Computed values

Compound; Space group; System; Method; Mean lattice parameter ⟨a⟩ (host-cell basis) [Å]; Average lattice constant ⟨c⟩ in terms of the host cell [Å]
AlN; P6_3mc; ordered substitutional alloy with Fe occupying 1/8 of the Al sites, wurtzite structure, neutral Al7FeN8 cell of symmetry P3m1; RPBE; 3.161; 5.077